DFT results

With r2SCAN on HSE06 geometries, we obtain for a F–N defect pair (F<sub>O</sub>–N<sub>O</sub>) in cubic yttria (charge -1, spin 1/2, about C1 symmetry, nucleus: O with 4 Y at 2.21 to 2.30 Å, 4.56 Å from the atom with the most spin) (remark: this charge is never the stable one; in a test radical the isotropic part was over 25% off the all-electron value) a ¹⁷O hyperfine coupling (A<sub>xx</sub> + A<sub>yy</sub> + A<sub>zz</sub>)/3 of -17.8 MHz and an A<sub>dip</sub>(¹⁷O) (A∥ = A<sub>iso</sub> + 2A_dip) of -3.91 MHz.

With HSE06 on r2SCAN geometries, we obtain for an O atom (bonded to 3 Ga; to 2 Ga and 1 Zn without the defect; 3.03 Å from the defect) at an O vacancy (charge +2; the missing O was bonded to 2 Ga and 1 Zn; nearest metals Ga at 1.9 Å, Ga at 2.2 Å, Zn at 2.5 Å, Ga at 3.4 Å and Ga at 3.5 Å) in gallium zinc oxide (amorphous, 2 Ga per 1 Zn) (remark: such values missed their lab check; a learned potential made the glass) a C_Q (e²qQ/h) of ¹⁷O of 5.15 MHz.

With r2SCAN+rVV10, we obtain for monoclinic (P21/c) HfO2 with Al on 12.5% of the cation sites and W on 6.25% of the cation sites (stress-free, one quasi-random Hf26Al4W2O64 cell) (remark: not checked against measurements) a B<sub>H</sub> of 210 GPa and a G<sub>H</sub> of 89 GPa.

Calculations on a Hf–Sc defect pair (Hf<sub>Al</sub>–Sc<sub>Al</sub>) in w-aluminum nitride (charge 0, spin 1/2, about C1 symmetry, nucleus: Al with 4 N at 1.86 to 1.92 Å, 3.05 Å from the atom with the most spin) with DD-PBE0 on HSE06 geometries (remark: the isotropic part lacks core polarization) yield an a<sub>iso</sub>(²⁷Al) of -3.49 MHz and a ²⁷Al anisotropic hyperfine constant b (A∥ = a + 2b) of 4.89 MHz.